| compound | space group | system | functional | shortest H-Si distance [Å] | shortest H-Co distance [Å] |
|---|---|---|---|---|---|
| CoSi2 | Fm-3m | interstitial H, another low site, H next to 2 Si and 2 Co, 1.33 Å from the nearest ideal Si site | r2SCAN meta-GGA | 1.63 | 1.75 |